First-principles data

r²SCAN gives LaY9In2 in P4/mmm a mean Bader charge (La) of -0.35 e, a mean Bader charge (Y) of 0.57 e and a mean Bader charge (In) of -2.26 e.
r²SCAN gives CaAgSn in P-6m2 a bulk modulus of 52 GPa.
r²SCAN gives DySnGe in Cmcm a reflectance (450 nm) of 48 %, a reflectance (550 nm) of 50 %, a reflectance (633 nm) of 55 % and a reflectance (650 nm) of 55 %.
r²SCAN gives Nb2Zn2Al in Cmmm a mean Bader basin volume (Nb) of 17.2 Å³, a mean Bader basin volume (Zn) of 16.0 Å³ and a mean Bader basin volume (Al) of 12.7 Å³.
r2SCAN+U predicts that KLiPuBr6 in P-31c has a magnetic moment of 0.44 μB per atom.
r2SCAN+rVV10 gives KIrCl4 in C2/c an electron density of states mass of 10 m_e, an effective density of conduction states at 300 K of 7.9e+20 per cm³, a distance to the next conduction band of 0.00 eV, a hole mass of 15 m_e, a hole density of states mass of 17 m_e and an effective density of valence states at 300 K of 1.7e+21 per cm³.
r²SCAN gives Rb2ZnCl2F2 in I4/mmm an electron mass (in the ab plane) of 0.60 m_e and an electron mass (along c) of 0.38 m_e.
r2SCAN+rVV10 shifted to the HSE06 gap predicts that NdNpO2I2 in P4mm has a refractive index at 589 nm (across c) of 2.20 and a refractive index at 589 nm (along c) of 2.07.